At the r2SCAN+U+rVV10 level, CrAgI4 in C2/m shows a volume of 32 Å³/atom.